Computed values

Compound & Space group & System & Method & Remark & Result \\
\hline
amorphous InGaZnO$_4$ with 6.9 OH groups/nm² & - & C atom (bonded to 3 H and C; one of 4 alike) of intact adsorbed Hf(NEtMe)4, coverage 0.43 per nm² & r²SCAN ΔSCF on r²SCAN+rVV10 geometries & not checked against measurements; one small patch, and a learned potential made the glass; the surface is metastable, as it has a lower form; at best metastable, as a reacted form is lower & C 1s core-level shift vs. C bound to 3 H and another C in gas-phase TEMAH -0.30 eV; ΔE$_{IS}$(C 1s) vs. C bonded to 3 H and C in gaseous Hf(NEtMe)4 0.36 eV; final-state relaxation contribution to the C 1s BE shift with respect to the C atom bonded to 3 H and C in the gas-phase tetrakis(ethylmethylamido)hafnium molecule -0.66 eV \\
α-cristobalite SiO$_2$(101) slab terminated by 2.4 Me3SiO and 2.4 OH groups per nm² of surface & - & C atom (in a molecule with no bond to the surface; bonded to 3 H and C; one of 4 alike) of intact adsorbed Si(OEt)4, coverage 0.61 per nm² & r²SCAN ΔSCF on r²SCAN+rVV10 geometries & not checked against measurements; one of several forms of this termination & carbon 1s binding-energy shift relative to gas-phase Si(OC2H5)4 C bonded to 3 H and C -0.73 eV; initial-state part of the C 1s shift (relative to C bonded to 3 H and C in gaseous Si(OEt)4) 0.14 eV; final-state (screening) part of the C 1s shift (relative to C bonded to 3 H and C in gaseous Si(OEt)4) -0.87 eV \\
hafnium zirconate & #7 & carbon–lanthanum defect pair (CO–LaZr), polar orthorhombic phase, Hf and Zr in alternate (001) planes, charge -1, on the O site with 2 Hf at 2.13 to 2.25 Å and 2 Zr at 2.13 to 2.26 Å, atom: C with 1 O at 1.57 Å, 2 Hf at 2.12 to 2.36 Å, 1 Zr at 2.13 Å and 1 La at 2.47 Å, part of the defect & PBEsol ΔSCF on r²SCAN geometries & such values missed their lab check & C 1s core-level shift with respect to C_O in the -2 charge state 2.47 eV \\
bare TiN(100) & - & C atom (bonded to 3 H and N; one of 6 alike) of intact adsorbed HfCp(NMe2)3, coverage 0.86 per nm² & PBEsol ΔSCF on r²SCAN+rVV10 geometries & not checked against measurements; the hole is probably overscreened in this small cell & work-function-corrected C 1s BE shift (adsorbate-free surface Φ added) relative to C coordinated to 3 H and one N in tris(dimethylamino)cyclopentadienylhafnium vapor -1.68 eV \\
hydroxylated bixbyite In2O3(111), with 3.4 bridging OH per nm² & - & C atom (in CH3O; bonded to 3 H and O) of the adsorbed product of the step OH* + MeOH → OMe* + H2O, coverage 0.56 per nm² & HSE06 ΔSCF on r²SCAN+rVV10 geometries & not checked against measurements; the product may have lower forms & C 1s binding energy shift relative to C bonded to 3 H and O in gas-phase methanol -2.05 eV \\
bare α-Al2O3(1-102) & - & C atom (bonded to 3 H and C) of intact adsorbed EtSH, coverage 0.82 per nm² & PBEsol ΔSCF on r²SCAN+rVV10 geometries & not checked against measurements; at best metastable, as a reacted form is lower & C 1s core-electron binding energy shift (ΔCEBE) from C bonded to 3 H and C in an isolated EtSH molecule -0.41 eV \\
pristine ($\bar{1}$11) facet of m-HfO$_2$ & - & C atom (in C4H13N2Si; bonded to 3 H and N; one of 4 alike) of the adsorbed product of the step SiH(NMe2)3 → SiH(NMe2)2* + NMe2*, coverage 0.76 per nm² & r²SCAN ΔSCF on r²SCAN+rVV10 geometries & not checked against measurements; the product may have lower forms & ΔE$_B$(C 1s) relative to gas-phase 3DMAS (C bound to 3 H and N) 0.38 eV; C 1s core-level shift in the initial-state approximation, referenced to C bonded to 3 H and N in gaseous HSi(NMe2)3 1.60 eV; final-state contribution to the C 1s core-level shift vs. C bonded to 3 H and N in gas-phase SiH(NMe2)3 -1.22 eV \\
Mo(110) with one threefold-site O atom per two top-layer Mo atoms (2×1 periodicity) & - & C atom (in C13H17HfO; bonded to H, 2 C and Hf; one of 8 alike) of reacted Hf(MeCp)2Me(OMe) (split into C13H17HfO (on Mo and O) and CH3 (on Mo)), coverage 0.55 per nm² & RPBE ΔSCF on r²SCAN+rVV10 geometries & not checked against measurements; other products may be lower & core-level C 1s binding-energy shift (relative to C bonded to H, 2 C and Hf in gaseous Hf(MeCp)2Me(OMe), a mean over 8 such atoms, after adding the adsorbate-free surface's work function) -0.26 eV \\
4H-SiC slab with SiO$_2$-covered polar surfaces & - & C atom (bonded to 4 Si at 1.86 to 1.91 Å; 3.1 Å from the defect's centre; 3.8 Å into the 4H-SiC from the interface at the Si face (0001) of 4H-SiC) at a C vacancy (charge +2; 6.4 Å into the 4H-SiC from the interface at the Si face (0001) of 4H-SiC) in a stack & HSE06 ΔSCF & atoms' shifts narrowly missed their lab check; one small model of the interface & C 1s core-level shift (CLS) referenced to the same atom in the defect-free cell 0.92 eV \\
gaseous ethylamine (EtNH2) & - & C atom (bonded to 3 H and C), isolated molecule & CCSD(T) with a fixed core hole on r²SCAN+rVV10 geometries & - & C 1s chemical shift referenced to the carbon atom bonded to 4 H in the free CH$_4$ molecule -0.25 eV \\
(0001)-oriented β-Si$_3$N$_4$ with surface concentrations of 6.0 × 10¹⁴ NH$_2$/cm² and 6.0 × 10¹⁴ NH/cm² & - & C atom (in a molecule with no bond to the surface; bonded to 2 H, O and C) of intact adsorbed BuOH, coverage 0.67 per nm² & PBEsol ΔSCF on r²SCAN+rVV10 geometries & not checked against measurements & core-level C 1s binding-energy shift (relative to C bonded to 2 H, O and C in gaseous BuOH) -1.64 eV \\
Ru(0001), with a quarter layer of O in hcp hollows (2×2) & - & C atom (bonded to O and 2 C; one of 2 alike) of intact adsorbed acetylacetone (enol), coverage 0.99 per nm² & r²SCAN ΔSCF on r²SCAN+rVV10 geometries & not checked against measurements & core-level C 1s binding-energy shift (relative to C bonded to O and 2 C in gaseous Hacac, C-O 1.25 Å, C-C 1.43 to 1.50 Å, after adding the adsorbate-free surface's work function) -1.79 eV; initial-state part of the C 1s shift (relative to C bonded to O and 2 C in gaseous Hacac, C-O 1.25 Å, C-C 1.43 to 1.50 Å, after adding the adsorbate-free surface's work function) 1.55 eV; final-state (screening) part of the C 1s shift (relative to C bonded to O and 2 C in gaseous Hacac, C-O 1.25 Å, C-C 1.43 to 1.50 Å, after adding the adsorbate-free surface's work function) -3.34 eV \\
clean CoSi$_2$(111) surface with Si–Co–Si trilayer termination & - & C atom (bonded to 3 H and N; one of 6 alike) of intact adsorbed HfCp(NMe2)3, coverage 0.91 per nm² & PBEsol ΔSCF on r²SCAN+rVV10 geometries & not checked against measurements; partly dissociated, with a bond stretched by over 18% & work-function-corrected C 1s BE shift (adsorbate-free surface Φ added) relative to C coordinated to 3 H and one N in tris(dimethylamino)cyclopentadienylhafnium vapor -0.24 eV \\
clean, distorted cubic TaN(100) surface & - & C atom (bonded to H, C and S, and to Ta of the surface; one of 2 alike) of intact adsorbed thiophene, coverage 0.65 per nm² & r²SCAN ΔSCF on r²SCAN+rVV10 geometries & not checked against measurements; the thin slab distorts; the surface is metastable, as it has a lower form; the slab is probably too thin, so it may be 0.4 eV off & core-level C 1s binding-energy shift (relative to C bonded to H, C and S in gaseous thiophene, after adding the adsorbate-free surface's work function) -2.79 eV; initial-state part of the C 1s shift (relative to C bonded to H, C and S in gaseous thiophene, after adding the adsorbate-free surface's work function) -0.27 eV; final-state (screening) part of the C 1s shift (relative to C bonded to H, C and S in gaseous thiophene, after adding the adsorbate-free surface's work function) -2.52 eV \\
pristine platinum (111) substrate & - & C atom (in C2H5Zn; bonded to 3 H and C) of the adsorbed product of the step ZnEt2 → ZnEt* + Et*, coverage 0.94 per nm² & RPBE ΔSCF on r²SCAN+rVV10 geometries & not checked against measurements; the program warned about the relaxation's electronic state; the product may have lower forms & ΔBE (C 1s, adsorbate-free surface WF added) vs. C bonded to 3 H and C in DEZn gas -1.01 eV \\
monoclinic ZrO2 & P21/c & C on O's site next to Nb on Zr's site, charge +3, on the O site with 3 Zr at 2.05 to 2.16 Å, atom: C with 2 O at 1.49 to 1.50 Å, 1 Nb at 2.03 Å and 2 Zr at 2.41 to 2.81 Å, part of the defect & HSE06 ΔSCF on r²SCAN geometries & such values missed their lab check & C 1s core-level shift with respect to the carbon interstitial in the +4 charge state -6.10 eV \\